Computed values

crystal	space group	system	theory	remark	result
a free-standing (010) film of 6 cation layers cut from polar orthorhombic (Pca21) HfO2	-	polar axis c, with 1 × (O replaced by 2 F) on each face per 26 Å² cell	one-shot HSE06 on r2SCAN+rVV10 orbitals and geometries	not checked against measurements	surface energy γ (mean of both faces, relative to the crystal and free HF and H2O at 0 K) 0.40 J m-2; energy above the monoclinic bulk (space group P21/c), with HF and H$_2$O referenced to the free molecules at 0 K 182.6 meV per cation; parent-crystal ΔE vs. bulk monoclinic (P21/c) 71.9 meV per cation; E$_{sub}$ per substitution of 2 F for one O on the pristine slab, using HF and producing H$_2$O (negative when energetically favoured) -2.513 eV; Δ(E$_{vac}$ − E$_{VBM}$) relative to the bare film (bulk VBM, mean of the two faces) 1.23 eV
the reaction cyclo[C(CH2CH3)(SiCl2)CHCHCHCH]* → cyclo[C(CH2CH3)(SiCl)CHCHCHCH]* + Cl* on Si-terminated NiSi2(111)	-	-	rev-vdW-DF2	not checked against measurements	reaction energy with each species adsorbed separately -0.29 eV
alpha-quartz SiO2	P3221	Zn on Si's site, net spin 0 μB at charge 0 and 1 μB at charge -1	DD-r2SCAN	a lower electronic state was found; one vibration describes it poorly; such barriers missed their lab check, and real ones can be far lower	ΔE$_b$ for e⁻ capture (Marcus), initial charge state 0 0.25 eV; hole capture barrier E$_b$ (classical, CCD, initial charge state q = -1) 0.00 eV; Marcus barrier height for hole trapping at the defect with charge -1 0.06 eV
bare W(110) surface	-	full inhibitor layer of pyrrole (bound by pyrrole → C4H4N* + ½ H2), 1.48 nm² periodic slab, molecular surface concentration 4.7 nm⁻²	optB88-vdW//r2SCAN+rVV10	r2SCAN+rVV10 missed its lab check on layers' densities and losses; the full layer is unfavourable at 200 °C and 100 Pa	average ΔE of reaction per molecule -1.11 eV; reaction energy for re-adsorption of the most weakly bound molecule -0.40 eV
freestanding Hf$_{0.5}$Zr$_{0.5}$O$_2$ membrane with (101) faces and 5 cation layers, derived from the tetragonal P42/nmc polymorph	-	indexed using lattice parameters 3.6, 3.6 and 5.2 Å, alternating planes of hafnium and zirconium, uptake of 4 HF per 45 Å² cell on each face	r2SCAN+rVV10	not checked against measurements; it may have no barrier to the lower form; only metastable	surface stress σ$_s$ parallel to the 7.16 Å side of the cell (+ tensile, − compressive) -2.76 N/m; surface stress ⊥ 7.16 Å cell edge (+ tensile, − compressive) 0.30 N/m; absolute in-plane shear surface stress parallel to the 7.16 Å cell edge 0.16 N/m
XeF$_2$/Mo(110), clean surface	-	coverage 0.89 per nm², reacted: split into Xe (on Mo) and 2 × F (on Mo), 2 Xe-F bonds opened	vdW-DF2	the same calculation in r2SCAN+rVV10 missed its lab check	reactive adsorption energy relative to the gas-phase molecule (negative = exothermic) -6.90 eV
amorphous InGaZnO4	-	Ga atom (bonded to 5 O; 2.75 Å from the defect) at an O vacancy holding one H (charge -1; as H on metal; the missing O was bonded to 1 In, 1 Ga and 1 Zn; nearest metals In at 1.9 Å, Ga at 2.1 Å, Zn at 2.1 Å, Ga at 2.8 Å and Ga at 3.2 Å)	LAK on r2SCAN geometries	such values missed their lab check; a learned potential made the glass; it may ionize in a larger cell; metals trap two of the electrons, and in HSE06 such forms are almost never as stable as charge +1	quadrupole interaction constant C_Q of the ⁷¹Ga nucleus 18.9 MHz
the reaction CNH2* → NH2* + C* on Al/Rh-terminated RhAl(110)	-	-	RPBE//rev-vdW-DF2	not checked against measurements	reaction energy with each species adsorbed separately 1.23 eV
otherwise H-covered Ge(001)-2×1, strained by −3.0% in its plane	-	reaction Cl* + H* → HCl(g) (recombinative desorption) at the two atoms of one dimer (Ge-Cl and Ge-H), 2.41 nm² cell	HSE06-D3(BJ)//r2SCAN+rVV10 with a ωB97M-V cluster correction	not checked against measurements	reaction energy to the separated products 2.13 eV; surface reaction energy excluding product desorption 1.81 eV; energy of desorption of the gaseous product 0.32 eV
zinc blende AlAs	-	C-for-As substitution paired with H in an interstitial position, minimum-energy configuration at every charge state	DD-r2SCAN	not checked against measurements	algebraically smallest eigenvalue of P$_{ij}$, the elastic dipole tensor, in the -2 charge state with E$_F$ at the valence-band edge (positive if the crystal expands) -12.4 eV; elastic dipole tensor, middle principal component, q = -2, E$_F$ at VBM, positive if the defect expands the lattice -12.0 eV; largest principal elastic dipole component, q = -2, Fermi level referenced to and set at the VBM (positive sign for lattice dilation) -11.0 eV
Si0.5Ge0.5(100), with OH on each dimer's Si and H on its Ge, on alternate sides of the row	-	etch step (*Ge)2(*GeH)Si(OH) + HBr(g) → (*Ge)2(*GeH)SiBr + H2O(g) (HBr replacing OH), at the Si that starts bonded to O at 1.66, Ge at 2.39, Ge at 2.39 and Ge at 2.46 Å, whose 1.66 Å bond breaks, 1.22 nm² cell	HSE06-D3(BJ)//r2SCAN+rVV10	its k-points omit Γ, so the gap may be too wide; one random arrangement of the alloy	vacuum-aligned lowest unoccupied level of the product slab, free of gaseous products -3.26 eV
cubic Rh	#225	under uniaxial strain perpendicular to (111), in-plane lattice parameters fixed	RPBE	not checked against measurements; in r2SCAN an instability sets in before the peak	theoretical strength σ$_{th}$ without Poisson contraction (uniaxial strain, first Cauchy stress peak) 35.5 GPa; engineering tensile strain at peak stress 21 %
amorphous Si$_3$N$_4$ surface with 4.3 NH$_2$ nm⁻² and 4.3 NH nm⁻²	-	reaction [CH3O3S]* + MoCl5 → Cl* + [CH3O3S]MoCl4 at a full inhibitor layer of methanesulfonic acid (bound by MeSO3H + NH2* → CH3SO3* + NH3; 3.4 per nm²), 1.16 nm² supercell, gas pressure 10 Pa	transition-state theory on rev-vdW-DF2//r2SCAN+rVV10	not checked against measurements; its edge-sharing tetrahedra may be unusually reactive; one patch of a glass that a learned potential made; the slab has a lower form; with estimated vibrations	common logarithm of the net per-site reaction rate in s⁻¹ at 250 °C, competition from other reactions ignored -16.9; common logarithm of the net per-site reaction rate in s⁻¹ at 400 °C, competition from other reactions ignored -13.6; common logarithm of the net per-site reaction rate in s⁻¹ at 550 °C, competition from other reactions ignored -11.5
amorphous In-Ga-Zn oxide (In:Ga:Zn = 10:1:1)	-	In atom (bonded to 6 O; 3.09 Å from the defect) at interstitial H (charge -1; as H on metal; nearest metals In at 1.8 Å, In at 2.7 Å, In at 2.7 Å, In at 3.1 Å and In at 3.1 Å)	r²SCAN	such values missed their lab check, which had only other elements; a learned potential made the glass; usually not the lowest form at this charge	C_Q (e²qQ/h) of ¹¹⁵In -225 MHz; quadrupole asymmetry parameter η 0.83
bare Ru(0001) surface	-	reaction C5H14NSi* + H2 → SiMe3(NMe2) + H* at a full inhibitor layer of (dimethylamino)trimethylsilane (bound by SiMe3(NMe2) → SiC5H14N* + ½ H2; 1.9 per nm²), 1.57 nm² supercell, gas pressure 10 Pa	transition-state theory on optB88-vdW//r2SCAN+rVV10	r2SCAN+rVV10 missed its lab check on layers' densities and losses; a barrierless path may exist	log10 of the reverse rate constant in s⁻¹ at 250 °C 7.3; log10 of the reaction probability per surface collision at 250 °C -2.8
tetragonal (P42/nmc) HfO2 with Y on 3.12% of the cation sites and Ta on 3.12% of the cation sites	-	stress-free, one quasi-random Hf30YTaO64 cell	HSE06	not checked against measurements; the tetragonal cell is distorted, and is tetragonal only on average	minimum pseudocubic lattice parameter 5.072 Å; b$_{pc}$ (a$_{pc}$ ≤ b$_{pc}$ ≤ c$_{pc}$) 5.077 Å; long-axis lattice parameter of the pseudocubic cell 5.200 Å
hexagonal Zr$_5$Sn$_3$B	#193	r²SCAN geometry	r2SCAN+SOC + Boltzmann transport with a constant mean free path	the same calculation in r2SCAN missed its lab check; the mean Hall coefficient's sign depends on the scattering that is assumed; so anisotropic that a polycrystal's value can lie far from the mean	ordinary low-field Hall coefficient R$_H$ for B ∥ a at 295 K (negative for electrons) -2.78 ×10⁻¹⁰ m³/C; low-field ordinary Hall coefficient R$_H$ at 295 K for B ∥ c -2.92 ×10⁻¹⁰ m³/C; directionally averaged low-field Hall coefficient R$_0$ at T = 295 K -2.83 ×10⁻¹⁰ m³/C
orthorhombic LaPd$_2$Ga	#62	r2SCAN-relaxed structure, c < b < a	PBEsol + Boltzmann transport with a constant mean free path	the same calculation in r2SCAN missed its lab check; a component's sign depends on the scattering that is assumed	ordinary low-field Hall coefficient R$_H$ for B ∥ a at 295 K (negative for electrons) 3.00 ×10⁻¹⁰ m³/C; ordinary low-field Hall coefficient R$_H$ for B ∥ b at 295 K (negative for electrons) -2.63 ×10⁻¹⁰ m³/C; low-field ordinary Hall coefficient R$_H$ at 295 K for B ∥ c 0.433 ×10⁻¹⁰ m³/C; directionally averaged low-field Hall coefficient R$_0$ at T = 295 K 0.268 ×10⁻¹⁰ m³/C
CoSi2	Fm-3m	interstitial Hf	RPBE + defect scattering theory	not checked against measurements	residual resistivity increase per at.% of defects, dilute limit 5.76 μΩ cm per at.%
α-GaN	-	Li-for-Ga substitution, charge +1, spin 3/2, about Cs symmetry, nucleus: Ga with 4 N at 1.93 to 1.95 Å, 1.95 Å from the atom with the most spin, mean of 2 alike	HSE06	a lower, rearranged state exists; the ground state is unsure; the isotropic part lacks core polarization	⁶⁹Ga principal hyperfine coupling constant (smallest in magnitude) -37.4 MHz; intermediate-magnitude principal value of the ⁶⁹Ga hyperfine tensor -40.6 MHz; ⁶⁹Ga principal hyperfine coupling constant (largest in magnitude) -41.3 MHz
amorphous Ga-Zn-O with Ga:Zn = 5:1	-	O atom (bonded to 3 Ga; 3.91 Å from the defect) at interstitial H (charge +1; as a hydroxyl; nearest metals Ga at 2.4 Å, Zn at 2.4 Å, Ga at 2.6 Å, Ga at 3.1 Å and Ga at 3.2 Å)	LAK on r2SCAN geometries	such values missed their lab check; a learned potential made the glass	¹⁷O NMR quadrupolar coupling parameter C_Q 5.53 MHz
one Ni atom on free-standing pristine monolayer 1T-HfSe2	-	-	RPBE on r2SCAN+rVV10 geometries	the same calculation in r2SCAN+rVV10 missed its lab check; may not be converged	E$_{TS}$ (through-sheet penetration, free atom = 0) -1.81 eV
gas-phase reaction WOF → WO + F	-	-	a collision-limit estimate on r2SCAN-D4//PBE0-D3(BJ) with Lindemann falloff	not checked against measurements; spin-orbit coupling is treated only roughly; a ground state's spin is unsure	lg(k$_{upper}$ / s⁻¹) at 300 °C, 100 Pa of N$_2$ -45.8
O-Mo(NMe2)3* on amorphous Al$_2$O$_3$ (7.2 OH nm⁻²) formed from Mo(NMe2)4 and O-H* by HNMe2 elimination	-	H2 adsorbed, 1.11 nm² of surface per supercell	rev-vdW-DF2//r2SCAN+rVV10	not checked against measurements; a structure isn't fully relaxed; its electronic state is in doubt; one patch of a glass that a learned potential made; the precursor's own reaction is doubtful; the slab has a lower form	non-dissociative adsorption energy (negative if bound) 0.03 eV